First-principles data

| crystal | symmetry | case | theory | remark | result |
|---|---|---|---|---|---|
| β-Ga2O3 | C2/m | S on O's site, charge +4, on the O site with 3 Ga at 1.84 to 1.94 Å | r2SCAN | metastable, as the same atoms form a lower defect | Bader charge of Ga (one atom 3.3 Å from the defect's centre) 1.92 e; Bader charge of O (one atom 3.4 Å from the defect's centre) -1.28 e; Bader charge of O (one atom 3.6 Å from the defect's centre) -1.28 e; Bader charge of O (one atom 3.9 Å from the defect's centre) -1.29 e |
| Ta2C | P-3m1 | Ga on Ta's site | r2SCAN | - | Bader charge of Ga 0.10 e; magnetic moment of Ga 0 μB; relaxation volume -1.1 Å³; shortest Ga-C distance 2.45 Å; shortest Ga-Ta distance 2.79 Å |
| AlN(10-10), with one OH on each top Al and one H on each top N | - | Ga atom (bonded to 3 C, and to O of the surface) of intact adsorbed GaMe3, coverage 1.08 per nm² | r²SCAN on r²SCAN+rVV10 geometries | the surface is metastable, as it has a lower form | Bader charge of Ga (ground state) 1.34 e; Bader charge of Ga (with the core hole, counting its charge) 1.62 e; adsorbate's gain of Bader electrons with the core hole (which overstates the charge transfer) 0.12 |
| Ga on Ru's site in amorphous Ru50Zr50 | - | mean over sites | r2SCAN | a learned potential made the glass | Bader charge of Ga -0.68 e; Bader volume of Ga 18.4 Å³; magnetic moment of Ga 0 μB; distance from Ga to its nearest atom 2.61 Å |
| Ga_i in amorphous Y2O3 | - | for q = 0, averaged over cells with only the lowest-energy site of each counted | r2SCAN | a learned potential made the glass | Bader charge of Ga 0.13 e; net spin moment 1 μB |
| one Ga atom on free-standing monolayer 1H-WSe2 with a vacancy of one W and three of its Se neighbours (cut from the upper face) | - | where it lands from below | r²SCAN+rVV10 | - | Bader charge of Ga 0.36 e; Hirshfeld moment of Ga 0.04 μB; net spin moment 1 μB; shortest Ga-Se distance 3.01 Å; shortest Ga-W distance 3.05 Å |
| zinc blende gallium monoarsenide | F-43m | Ga-site B next to Ga-site Zn, charge state -1 | r2SCAN | - | Bader charge of Ga (one atom 4.4 Å from the defect's centre) 0.66 e; Bader charge of Ga (mean over 2 atoms 4.5 Å from the defect's centre) 0.66 e; Bader charge of Ga (mean over 2 atoms 5.2 Å from the defect's centre) 0.66 e; Bader charge of Ga (mean over 2 atoms 5.3 Å from the defect's centre) 0.66 e |
| Mo3Si | Pm-3n | Ga on Si's site | r2SCAN | - | Bader charge of Ga -0.31 e; magnetic moment of Ga 0 μB; relaxation volume 1.9 Å³; shortest Ga-Mo distance 2.75 Å |
| 3C-gallium monophosphide | - | Ga-site Mg next to a H interstitial defect, charge state 0 | r2SCAN | - | Bader charge of Ga (mean over 3 atoms 4.1 Å from the defect's centre) 0.80 e; Bader charge of P (mean over 2 atoms 4.2 Å from the defect's centre) -0.80 e; Bader charge of Ga (mean over 2 atoms 4.3 Å from the defect's centre) 0.79 e; Bader charge of P (one atom 5.7 Å from the defect's centre) -0.80 e |
| wurtzite gallium mononitride | - | Ga-site Sc next to the Ga vacancy, charge -3, atom: Ga with 4 N at 1.84 to 2.00 Å, 3.1 Å from the defect | r2SCAN | - | Bader charge of Ga (ground state) 1.61 e; change in the Bader charge of Ga (from the perfect crystal) 0.00 e |
| TiAlN2 | I41/amd | Ga migration by the vacancy mechanism, an ordered alloy, on N's site, paired with a vacancy of N | r2SCAN | - | Bader charge of Ga (at the transition state) -0.98 e; magnetic moment of Ga (at the transition state) 0 μB; relaxation volume (at the transition state) 20.4 Å³; shortest Ga-N distance (at the transition state) 1.83 Å; shortest Ga-Ti distance (at the transition state) 2.26 Å; shortest Ga-Al distance (at the transition state) 2.29 Å |
| tantalum heminitride | P-31m | diffusion of interstitial Ga | r2SCAN | - | Bader charge of Ga (at the transition state) -0.72 e; magnetic moment of Ga (at the transition state) 0 μB; relaxation volume (at the transition state) 16.3 Å³; shortest Ga-Ta distance (at the transition state) 2.25 Å; shortest Ga-N distance (at the transition state) 2.75 Å |